Calculations on ordered Mg<sub>0.5</sub>Hg<sub>0.5</sub>Te in No. 31 with TPSS yield an electron effective mass of 0.06 m0.

With PBEsol+D3, we obtain for SrCaB<sub>4</sub>C<sub>4</sub> in No. 97 an electron effective mass of 0.65 m0.

With r²SCAN+rVV10, we obtain for Ba3PdO4 in I4/mmm (remark: doubtful) an electron effective mass of 0.58 m0.

With HLE17, we obtain for CaBePH in No. 156 an electron effective mass of 0.64 m0.

Calculations on LuCN<sub>2</sub>F in No. 63 with PBEsol yield an electron effective mass of 0.53 m0.

Calculations on BaMgO<sub>2</sub> in No. 129 with vdW-DF3-opt2 yield an electron effective mass of 0.49 m0.

With r2SCAN, we obtain for Ag2 Al2 S1 Se2 Te1 in C2 an electron effective mass of 0.17 m0.

With r²SCAN+SOC, we obtain for CsGeTlCl6 in P312 an electron effective mass of 1.70 m0.

Calculations on BeCdZnTe<sub>2</sub>Se in No. 5 with r2SCAN yield an electron effective mass of 0.15 m0.

Calculations on Cs<sub>3</sub>PS<sub>3</sub> in No. 160 with TPSS yield an electron effective mass of 0.75 m0.

With PBEsol+D3, we obtain for Ag2GaBTe4 in I-4 an electron effective mass of 0.09 m0.

With mTASK, we obtain for AgInRuH<sub>6</sub> in No. 149 an electron effective mass of 0.55 m0.